a single Ru adatom on Ta(110) with W in a quarter of its top layer | transition-state theory on r²SCAN+rVV10 (remark: not checked against measurements; the added element's arrangement is assumed) | hop frequency per pathway in the easiest direction at 25 °C: 5.4e-06 s⁻¹ | hop frequency per pathway in the easiest direction at 100 °C: 0.018 s⁻¹ | hop frequency per pathway in the easiest direction at 250 °C: 190 s⁻¹ | hop frequency per pathway in the easiest direction at 400 °C: 32000 s⁻¹
rhodium silicide RhSi (Pnma, no. 62), chlorine interstitial | PBEsol + defect scattering theory (remark: not checked against measurements; only the initial slope, as a whole at.% may add far less; a host atom left its site as it relaxed; may depend on the cell's size) | orientationally averaged specific residual resistivity (dilute limit): 295 μΩ cm per at.%
Cu-Al compound CuAl2 (I4/mcm, no. 140), isolated [001] wire in vacuum, 1.35 nm in diameter,, 48 atoms per repeat, as Al32Cu16 | r2SCAN (remark: this method missed its lab check on elements' work functions; partly reconstructed from the ideal cut) | work function: 4.27 eV
baddeleyite (ZrO2), germanium-for-zirconium substitution | DD-RSH-CAM | (-2/0) defect level above the top of the valence band: 4.49 eV | (-2/0) defect level below the bottom of the conduction band: 1.80 eV
YF3(010), reaction Y* + 3 F* + 2 SiH4(g) → Y vacancy + YH2F(g) + 2 SiH3F(g) at a top Y atom (originally bonded to 8 F), 1.66 nm² cell | HSE06-D3(BJ)//r²SCAN+rVV10 (remark: r2SCAN+rVV10 missed its lab check on which materials etch) | overall reaction energy per removed atom: 8.53 eV
amorphous In-Ga oxide (In:Ga = 1:5), H atom (neighbours Ga at 1.55 Å (which has 4 O), Ga at 2.04 Å (4 O); nearest O at 2.47 and 2.53 Å) at an O vacancy holding one H (charge -1; as H on metal; the missing O was bonded to 3 Ga; nearest metals Ga at 2.1 Å, Ga at 2.2 Å, Ga at 2.3 Å, Ga at 3.1 Å and Ga at 3.7 Å) | HSE06 on r²SCAN geometries (remark: such values missed their lab check, which had only other elements; a learned potential made the glass; metals trap two of the electrons, and in HSE06 such forms are almost never as stable as charge +1; includes a lasting rearrangement of the glass) | ²H NMR quadrupolar coupling parameter C_Q: 0.097 MHz | η_Q: 0.05
4H-SiC, ruthenium-for-silicon substitution, in its lowest form at each charge | DD-r²SCAN (remark: not checked against measurements) | lowest diagonal component of the elastic dipole tensor in its principal axes, for charge state -1 and a Fermi level at the valence band edge (positive if it swells the crystal): 5.7 eV | second-largest principal value of the elastic dipole tensor P_ij at q = -1 with the Fermi level at the valence band edge (positive sign for expansion): 5.7 eV | highest elastic dipole principal value for the defect with charge -1, Fermi level at the top of the valence band (expansion positive): 16.2 eV
B31 NiSi, vacancy-assisted diffusion of substitutional palladium on nickel sites, path: the lowest for long-range travel | RPBE (remark: a rival form or path lies close; not checked against measurements) | activation volume for migration (positive when the barrier increases with pressure): 5.2 Å³ | slope of migration energy vs. tensile biaxial strain in the (001) plane: -17 meV/% | strain sensitivity of the diffusion (migration) barrier, ∂E_m/∂ε, uniaxial stress along [100], tension positive: 23 meV/%
O atom loss from gaseous HO2 to form OH, parent molecule: hydroperoxyl radical | ωB97M-V//ωB97X-D3(BJ) (remark: not checked against measurements) | dissociation energy at 0 K: 2.87 eV
β-Si3N4, magnesium-for-silicon substitution, neutral, 2 unpaired electrons | r2SCAN | magnesium–nitrogen distance for the 2 closest nitrogen neighbors: 1.92 angstrom | Mg–N distance (3rd nearest N atom): 1.95 angstrom | separation between magnesium and its 4th closest neighboring nitrogen atom: 1.98 angstrom
SiO2 on Si0.75Ge0.25(001) pseudomorphic to Si, Si atom (bonded to 1 H at 1.51 Å and 4 O at 1.71 to 1.74 Å; bonded to the added H; 3.2 Å into the amorphous SiO2 from the interface) at interstitial H (charge -1; 4.3 Å into the amorphous SiO2 from the interface) in a stack | r²SCAN ΔSCF on HSE06 geometries (remark: atoms' shifts narrowly missed their lab check; one small model of the interface; the alloy is an ordered stand-in; the frozen core made Si's shifts 12% too large in test molecules; includes this model's interface dipole) | Si 2p CLS vs. the mean BE in the defect-free Si0.75Ge0.25 interior: 2.34 eV
Ru/Ag(2 ML)/Mo(110) (single adatom, pseudomorphic film) | transition-state theory on RPBE with r²SCAN+rVV10's prefactor (remark: not checked against measurements; the added element's arrangement is assumed) | hop frequency per pathway in the easiest direction at 25 °C: 2.4e+07 s⁻¹ | hop frequency per pathway in the easiest direction at 100 °C: 2.6e+08 s⁻¹ | hop frequency per pathway in the easiest direction at 250 °C: 3.9e+09 s⁻¹ | hop frequency per pathway in the easiest direction at 400 °C: 1.7e+10 s⁻¹
MoOCl adsorbed on the (110) facet of Mo3Si with Si as the terminating layer | rev-vdW-DF2 (remark: this method missed its lab check on binding energies) | harmonic free energy of adsorption at 10 Pa and 200 °C: -3.76 eV | harmonic free energy of adsorption at 10 Pa and 300 °C: -3.47 eV | harmonic free energy of adsorption at 10 Pa and 400 °C: -3.18 eV
a-HfO2 with a surface OH coverage of 6.7 per nm², reaction O-H* + HfCp2Cl2 → O-Hf(C5H5)2Cl* + HCl (HfCp2Cl2 = dichlorobis(cyclopentadienyl)hafnium) at a full inhibitor layer of butanethiol (bound by BuSH + OH* → C4H9S* + H2O; 3.3 per nm²), less one molecule per cell,, 1.19 nm² cell, gas at 10 Pa | transition-state theory on rev-vdW-DF2//r²SCAN+rVV10 (remark: not checked against measurements; from a constrained structure, not a true saddle; one patch of a glass that a learned potential made; with estimated vibrations) | decadic logarithm of the rate coefficient in s⁻¹ for reaction out of the adsorbed state at 250 °C: 12.4 | log10 of the reactive uptake coefficient at 250 °C: -1.5
decomposition of surface-bound Al(C2H5)3Br to surface-bound Al(C2H5)2Br and C2H5 on aluminum-terminated Al3Ta(110) | RPBE//rev-vdW-DF2 (remark: only an estimate, as no saddle converged) | forward barrier E_a,fwd, referenced to the adsorbed reactant: 0.44 eV
amorphous mixed oxide of indium, gallium and zinc in the atomic proportions 5:1:3, O atom (neighbours Zn at 2.01 Å (which has 4 O), In at 2.13 Å (5 O), In at 2.15 Å (5 O), Zn at 2.16 Å (4 O); 2.31 Å from the defect) at an O vacancy (charge +2; the missing O was bonded to 2 In, 1 Ga and 1 Zn; nearest metals In at 2.3 Å, In at 2.3 Å, Zn at 2.5 Å, Ga at 2.9 Å and In at 3.3 Å) | r²SCAN ΔSCF (remark: not checked against measurements; a learned potential made the glass; the structure isn't a minimum in HSE06; includes a lasting rearrangement of the glass; without the cell's charged background, about 0.2 eV higher per unit of positive charge) | O 1s core-level shift (CLS) from the mean O binding energy in the pristine film: 0.10 eV
D022 TaPd3 (I4/mmm, no. 139), (101) top surface, current along [010], single crystal with fully diffuse surfaces | r²SCAN + a Boltzmann size-effect model (remark: not checked against measurements; its bulk resistivity comes from a calculation that missed its lab check) | electrical resistivity at T = 295 K for a square cross-section interconnect line with 5 nm width: 28.0 micro-ohm cm | electrical resistivity at T = 295 K for a square cross-section interconnect line with 10 nm width: 19.2 micro-ohm cm | electrical resistivity at T = 295 K for a square cross-section interconnect line with 20 nm width: 14.2 micro-ohm cm
wurtzite GaN with 4.17% Ca and 2.08% Ta on the cation sublattice, stress-free, one quasi-random Ga45Ca2TaN48 cell | PBEsol (remark: not checked against measurements) | ε_11^S (static, ⊥ c): 10.54 | static relative permittivity ε_r along c at constant strain: 11.79
monoclinic (P21/c) ZrO2 with Mg on 3.12% of the cation sites and compensating vacancies on 1.56% of the O sites, clamped to the polar phase's (111) plane at +2% biaxial strain, in its own lowest orientation, one quasi-random Zr31MgO63 cell | r²SCAN+rVV10 (remark: not checked against measurements) | tr(ε^S)/3 (static, relative): 20.9 | clamped out-of-plane static dielectric constant, long axis tilted ~55° and 2-fold axis ~55° from the film normal, the normal lying within the obtuse angle: 21.2 | direction-averaged optical permittivity: 4.95 | smallest eigenvalue of the static ε_r tensor at zero strain change: 18.3 | intermediate principal low-frequency dielectric constant at constant strain, ionic plus electronic: 21.8 | largest principal static dielectric constant at fixed strain: 22.5
amorphous mixed oxide of indium, gallium and zinc in the atomic proportions 2:1:2, O atom (bonded to 3 In; 2.72 Å from the defect) at an O vacancy (charge +2; the missing O was bonded to 2 In and 1 Zn; nearest metals In at 2.3 Å, In at 2.4 Å, Zn at 2.8 Å, In at 2.8 Å and In at 3.1 Å) | HSE06 on r²SCAN geometries (remark: such values missed their lab check; a learned potential made the glass) | ¹⁷O QCC (C_Q): 6.19 MHz
amorphous InGaZnO4 (cooled at 3 K/ps), O atom (bonded to 2 In and 2 Zn at 2.00 to 2.25 Å), defect-free, quenched sample 4 | r2SCAN (remark: such values missed their lab check; a learned potential made the glass) | ¹⁷O QCC (C_Q): 1.85 MHz | η_Q: 0.70
La-Pt compound La3Pt2 (R-3, no. 148), r2SCAN structure | HSE06 + Boltzmann transport with a constant mean free path (remark: not checked against measurements) | three-axis average of the transverse orbital MR at a field-mean free path product of 100 T nm: 6.5 % | three-axis average of the transverse orbital MR at a field-mean free path product of 1000 T nm: 130 % | ordinary (orbital) longitudinal magnetoresistance averaged over three axes at a field–mean-free-path product of 100 T nm: 3.7 % | ordinary (orbital) longitudinal magnetoresistance averaged over three axes at a field–mean-free-path product of 1000 T nm: 59 %
a stack of WSe2, MoSe2 and WSe2 (bottom to top) in AbA BcB CbC stacking, sites lettered from the bottom, anions in capitals, strained to a common lattice | r²SCAN+rVV10 (remark: not checked against measurements) | in-plane lattice constant: 3.303 angstrom | biaxial strain in the WSe2 layer: -0.01 % | biaxial strain in the MoSe2 layer: 0.02 % | interlayer adhesion energy per interface: 21.95 meV/Å^2 | change in electrostatic potential from the bottom vacuum to the top vacuum: -48.8 mV | 2D sheet polarization normal to the plane (positive toward the top): -0.432 pC/m
[Si(C2H2O3)(OH)3]- in aqueous media, trigonal bipyramidal, singlet, ligand bound by 1 alcohol O and 1 carboxyl O; ligand, in any protonation state: glycolate | B3LYP-D4/C-PCM with no outer waters | O–H distance for the bond involving the most positive hydrogen atom: 0.967 angstrom | zero-point energy correction: 234.9 kJ/mol | CN of Si: 5
Pt-Al compound PtAl2 (Fm-3m, no. 225), fluorite-type structure, in tension along [111], other stresses relaxed | PBEsol (remark: past the first instability in r2SCAN) | true stress at 32.5% tensile strain: 17.3 GPa | true stress at 35% tensile strain: 17.0 GPa | true stress at 37.5% tensile strain: 15.6 GPa
clean Si0.5Ge0.5(001)-2×1, band of the antisymmetric Si-Cl stretch of Cl bonded to Si (one mode per cell) at the reacting site after the step SiH2Cl2(g) → SiHCl2* + H* (at the two atoms of one dimer (bare Si and bare Si)), 2.5 nm² cell | rev-vdW-DF2 (remark: the product may have lower forms) | harmonic frequency: 533 cm-1
bare CoSi2(111), ending in a Si-Co-Si trilayer, surface Co atom (bonded to 7 Si, and to In of the adsorbate; 0.6 Å below the adsorbate-free surface's top heavy atom) beside reacted InCl3 (split into Cl2In (on Co and Si) and Cl (on Co and Si)), coverage 0.91 per nm² | PBEsol ΔSCF on r²SCAN+rVV10 geometries (remark: its lab check passed, but had no case like this; other products may be lower) | Co 2p3/2 chemical shift referenced to the substrate's own Co 2p3/2 line: -0.14 eV
interstitial H in amorphous In-Zn oxide (In:Zn = 5:1), charge -1, with H bonded to In at 1.92 Å, In at 1.92 Å, In at 2.10 Å, and 2.35 Å from the nearest O | r2SCAN (remark: a learned potential made the glass; this method's wavenumbers just missed their lab check) | highest H vibrational frequency in the harmonic approximation: 1454 cm-1 | QTAIM charge of H: -0.48 e
reaction Ru(acac)2(CO)2* + O* → Ru(acac)(CO)2* + CH3C(O)2CHC(CH3)O* on Ru(10-15), acac: acetylacetonate | r²SCAN+rVV10//rev-vdW-DF2 (remark: this method puts whole depositions too far uphill) | reaction energy E_rxn, non-interacting separate adsorbates: -2.02 eV
aqueous conversion of [MoO2(C2O4)(H2O)2] (distorted octahedral, singlet, ligand bound by 2 carboxyl O) to [MoO2(C2HO4)(OH)(H2O)] (octahedral, singlet, ligand bound by 2 carboxyl O, protonated at carboxyl O), balanced by liquid water; ligand, in any protonation state: oxalate | ωB97M-V/SMD//B3LYP-D4 with no outer waters (remark: not checked against measurements) | standard ΔG at 25 °C: -8.0 kJ/mol
amorphous ternary oxide containing gallium and zinc in a mole ratio of 1 to 1, Zn atom (with a share of the trapped electrons; neighbours O at 1.99, 2.00 and 2.06 Å; nearest metal Ga at 2.43 Å; 1.84 Å from the defect) at an O vacancy (charge 0; the missing O was bonded to 2 Ga and 1 Zn; nearest metals Ga at 1.4 Å, Zn at 1.8 Å, Ga at 2.1 Å, Ga at 3.3 Å and Zn at 3.3 Å) | HSE06 on r²SCAN geometries (remark: such values missed their lab check; a learned potential made the glass) | ⁶⁷Zn NQCC (C_Q): -20.3 MHz | η_Q: 0.57
monoclinic Ga2O3, defect pair of a magnesium-for-gallium substitution and an oxygen vacancy defect, charge -1, on the O site with 3 Ga at 1.84 to 1.94 Å and the Ga site with 6 O at 1.94 to 2.07 Å, atom: Mg with 5 O at 1.97 to 2.09 Å, part of the defect | r2SCAN (remark: the vacancy's electrons may be shared out unevenly) | ground-state partial charge on magnesium from Bader analysis: 1.67 e